Simulation summary

Q: What does r2SCAN meta-GGA give for an added H atom at a regular Ge-Ge bond near the GeO2/Ge(001) interface (1.1 Å into the Ge from interface 1) (remark: one site in one model; the passivant doesn't stay bonded at the defect; not checked against measurements)?
A: The binding energy (positive = bound) relative to interstitial H located 6.3 Å into the Ge, with the Fermi level at the Ge valence band maximum is 1.33 eV.

Q: What does r2SCAN with HSE06 band edges give for interstitial Ru (Ru_i) in rhombohedral LaAlO3 (remark: a lower state may be missing; less sure for a partly filled d or f shell; r2SCAN misplaces the host's 4f levels; the host's gap may be too narrow)?
A: The charge-state transition level (+3/+2) referenced to the VBM is 1.36 eV, the charge-state transition level (+3/+2) under the CBM is 3.96 eV, the charge-state transition level (+2/+1) referenced to the VBM is 1.98 eV, the charge-state transition level (+2/+1) under the CBM is 3.33 eV, the charge-state transition level (+1/0) referenced to the VBM is 2.90 eV and the charge-state transition level (+1/0) under the CBM is 2.42 eV.

Task: estimate the G0W0@ωB97X-D3(BJ)//ωB97X-D3(BJ) result for gaseous In(NMe2) (name: (dimethylamido)indium) (remark: not checked against measurements).
Answer: EB of occupied level 8 (numbered from the HOMO, degenerate levels grouped) 15.5 eV, EB of occupied level 9 (numbered from the HOMO, degenerate levels grouped) 19.4 eV, EB of occupied level 10 (numbered from the HOMO, degenerate levels grouped) 22.5 eV, EB of occupied level 11 (numbered from the HOMO, degenerate levels grouped) 23.9 eV and EB of occupied level 12 (numbered from the HOMO, degenerate levels grouped) 26.8 eV

Task: estimate the r2SCAN+rVV10 result for SiMe2(NMe2)2 adsorbed on amorphous HfO2 with 6.7 F per nm² (coverage 0.84 per nm², intact) (remark: one small patch, and a learned potential made the glass; the surface is metastable, as it has a lower form).
Answer: net QTAIM charge of the adsorbate 0.16 e and ΔE_vac on adsorption -1.40 eV

Task: estimate the rev-vdW-DF2 result for CH2CH2I adsorbed on Rh(111) with an I precoverage of 5.0 nm⁻² (1.01 nm² cell) (remark: this method missed its lab check on clean surfaces; an adsorbed state may be short-lived).
Answer: E_f [CH4(g)/HI(g)/H2(g) reference] 1.63 eV

Q: What does DFT (PBEsol) give for an O–vacancy defect pair (O_i–Va_Al) in Al3V (I4/mmm) (vacancy on the 2b Al site, D022 structure) (remark: not checked against measurements; it's magnetic in only some functionals)?
A: The ΔEf relative to the most stable O site (Al-rich limit set by E_f = 0 for a native defect) is 3.23 eV, the ΔEf relative to the most stable O site (V-rich limit set by E_f = 0 for a native defect) is 0.84 eV and the formation energy relative to the most stable O site, at the midpoint of the chemical potential range is 1.73 eV.

Task: estimate the PBEsol on r2SCAN geometries result for Fe diffusion by exchange with a vacancy in V2AlC (P6_3/mmc) (on Al's site, paired with a vacancy of Al) (remark: not checked against measurements; activation energies built on it missed their lab check).
Answer: migration barrier within the (001) plane 0.94 eV and highest saddle-point energy for solute jumps, relative to the most stable solute–vacancy pair 0.94 eV

Q: What does r2SCAN+rVV10 give for Zn-Sn co-doped h-BN-like AlN (12.5% Zn, 12.5% Sn of cation sites), constrained to be planar (stress-free, one quasi-random Al36Zn6Sn6N48 cell)?
A: The cell volume normalised by the number of cation sites is 21.08 Å^3 and the c-to-a ratio is 1.300.

Q: What does r2SCAN meta-GGA give for near-interface O interstitial in the m-HfO2(001)/a-SiO2 stack (6.3 Å into the monoclinic HfO2 from interface 1, bonded to 3 Hf + 1 O at charge +2, bonded to 3 Hf at charge -2) (remark: one site in one model; the defect moves or rebonds away from this site; its depth differs with its charge; the same calculation in HSE06 missed its lab check)?
A: The defect level (0/-2) measured from the valence band edge of monoclinic HfO2 is 1.45 eV.

Task: estimate the r2SCAN+rVV10//rev-vdW-DF2 result for the reaction Mo((CH3)3CN)2(N(CH3)2)2* → Mo((CH3)3CN)2(CH3NCH2)(N(CH3)2)* + H* on Mo(321) precovered with 1.8 (CH3)3CN per nm² (1.67 nm² cell) (remark: the same calculation in rev-vdW-DF2 missed its lab check on clean surfaces' barriers).
Answer: ETS − E(gas-phase reactant) -3.76 eV

Task: estimate the HSE06 hybrid DFT result for a Pd-on-As substitution (Pd_As) in monoclinic As2Se3 (P2_1/c) (on the 4e site with 3 Se neighbours at a mean 2.42 Å) (remark: less sure for a partly filled d or f shell; a charge may not be stable).
Answer: charge-state transition level (−1/−3) referenced to the VBM 1.79 eV and charge-state transition level (−1/−3) under the CBM 0.25 eV

Q: What does RPBE on r2SCAN geometries give for an Si atom inserted into amorphous Ru72B28 (relaxed from the largest voids, mean over sites) (remark: not checked against measurements; a learned potential made the glass)?
A: The incorporation energy with respect to bulk Si is -0.59 eV and the insertion energy at the transition state of the easiest hop, with respect to bulk Si is 0.53 eV.

Q: What does r2SCAN ΔSCF give for a Zn atom (neighbours O at 2.00, 2.01, 2.13 and 2.32 Å; H at 1.74 Å; nearest metal In at 3.11 Å; 1.74 Å from the defect) at an O vacancy with one H 3.3 Å away (charge -1; as H on metal; the missing O was bonded to 3 In and 1 Zn; the metals nearest to the vacant site are In at 1.8 Å, In at 1.9 Å, In at 2.0 Å, In at 3.4 Å and In at 3.5 Å) in a-In-Zn-O (cation ratio In:Zn = 2:1) (remark: not checked against measurements; a learned potential made the glass; metals trap two of the electrons, and in HSE06 such forms are almost never as stable as charge +1; without the cell's charged background, about 0.2 eV higher per unit of positive charge)?
A: The Zn 2p BE shift vs. mean Zn BE of the defect-free film is 0.24 eV.

Q: What does r2SCAN meta-GGA give for Er-substituted m-phase HfO2 (P21/c) with an Er cation fraction of 6.25% and a compensating O-vacancy fraction of 1.56% (clamped to the polar phase's (001) plane at +2% biaxial strain, in its own lowest orientation, one quasi-random Hf30Er2O63 cell) (remark: not checked against measurements)?
A: The ΔE vs. polar Pca21 film is -85.6 meV per formula unit.

Task: estimate the HSE06 hybrid DFT result for an Al–Ti defect pair (Al_Hf–Ti_Hf) in HfZrO4 (Pc) (an ordered alloy, in its lowest form at each charge) (remark: the pair may not be bound; the supercell may bias an open shell's anisotropy; not checked against measurements).
Answer: rate of change of the formation energy with equibiaxial tensile strain in (001), charge -3, Fermi level at the top of the valence band -54 meV/% and dE_f/dε (uniaxial stress ∥ [100], tensile ε > 0, q = -3, EF = E_VBM) 10 meV/%

Q: What does HSE06 on r2SCAN geometries give for a Ga atom (bonded to 4 O; 3.21 Å from the defect) at an O vacancy (charge +2; the missing O was bonded to 2 In and 1 Ga; nearest metals In at 2.3 Å, In at 2.3 Å, Ga at 3.2 Å, Ga at 3.3 Å and Ga at 3.3 Å) in a-InGaZnO (In:Ga:Zn = 1:1:2) (remark: such values missed their lab check; a learned potential made the glass; includes a lasting rearrangement of the glass)?
A: The quadrupole interaction constant C_Q of the ⁷¹Ga nucleus is -18.0 MHz.

Task: estimate the PW6B95-D3(BJ)//ωB97X-D3(BJ) result for the gas-phase abstraction SiH(N(CH3)2)3 + CH3 → SiH(N(CH2)(CH3))(N(CH3)2)2 + CH4 (remark: the same calculation in ωB97M-V missed its lab check on activation energies).
Answer: Δ‡H at 298 K (doublet PES, referenced to separated reactants) 17.7 kJ mol⁻¹

Q: What does PBEsol (partly with r2SCAN force constants) + T-matrix and Boltzmann transport give for a K-on-In substitution (K_In) in ZnInGaO4 (R3m) (ordered model, charge -2, no free-carrier scattering, 1e20 defects/cm³) (remark: the same calculation in r2SCAN missed its lab check on dopants that give free carriers; the real, disordered material conducts heat much less well)?
A: The average mass-only phonon-defect scattering rate at 0.5 THz is 0.0074 ns⁻¹, the average mass-only phonon-defect scattering rate at 1 THz is 0.11 ns⁻¹, the average mass-only phonon-defect scattering rate at 1.5 THz is 0.55 ns⁻¹, the average mass-only phonon-defect scattering rate at 2 THz is 1.2 ns⁻¹, the average mass-only phonon-defect scattering rate at 3 THz is 10 ns⁻¹ and the average mass-only phonon-defect scattering rate at 4 THz is 21 ns⁻¹.

Task: estimate the B2GP-PLYP-D3(BJ)//ωB97X-D3(BJ) result for the gas-phase dissociation Ti(CH2tBu)Cl3 → Ti(CH2tBu)Cl2 + Cl (remark: not checked against measurements).
Answer: bond dissociation energy at 0 K 4.38 eV

Task: estimate the r2SCAN meta-GGA result for oxygen interstitial at a perfect basal screw dislocation with b = 1/3⟨11-20⟩ in AlN (P6_3mc) (Burgers vector 1/3⟨11-20⟩, line along ⟨11-20⟩, core structure: shuffle set, in the middle of a six-membered ring, one defect per 12.4 Å of line) (remark: this method missed its lab check in Si; the core shifts or is rebuilt, so it depends on the defects' spacing).
Answer: segregation energy to the dislocation for charge state 0, sign chosen so that positive means attraction 4.03 eV, segregation energy to the dislocation for charge state +1, sign chosen so that positive means attraction 3.98 eV and segregation energy to the dislocation for charge state -2, sign chosen so that positive means attraction 1.50 eV

Q: What does HSE06 on r2SCAN+rVV10 geometries give for ZrO2:(La,Ta) in the polar Pca2₁ phase, on 6.25% and 6.25% of cation sites respectively ((001) film at 0% biaxial strain, one quasi-random Zr28La2Ta2O64 cell, uniform polarization reversal through the tetragonal structure) (remark: not checked against measurements)?
A: The ferroelectric switching energy barrier is 30.6 meV per formula unit.

Q: What does DFT (PBEsol) give for N diffusion along the symmetrical [1-10] tilt boundary (Σ = 3, (111) boundary plane) in face-centred cubic Ir (remark: the same calculation in r2SCAN missed its lab check)?
A: The ΔE_sub of N relative to the most stable N state there is 0.84 eV and the relative energy of interstitial N, referenced to the most stable N state there is 0.00 eV.

Q: What does harmonic transition-state theory on r2SCAN+rVV10//rev-vdW-DF2 give for the reaction Ta(cyclo[CCHCHCHCH])(CO)4* → Ta(CO)4* + cyclo[CCHCHCHCH]* on N-terminated ε-TaN(10-11) (remark: the same calculation in rev-vdW-DF2 missed its lab check on barriers; an adsorbate's ring lies on the surface, and has nearly left its metal)?
A: The log10 of the forward rate constant in s⁻¹ at 200 °C is 7.4, the log10 of the forward rate constant in s⁻¹ at 300 °C is 8.3 and the log10 of the forward rate constant in s⁻¹ at 400 °C is 8.9.

Task: estimate the ωB97X-D3(BJ) result for the saddle point for the gas-phase RhF5I + HI → RhF4I2 + HF protonolysis reaction (quartet path).
Answer: interatomic distance R(H-F) of the incipient bond 1.51 Å and MBO(H···F) for the bond being formed 0.15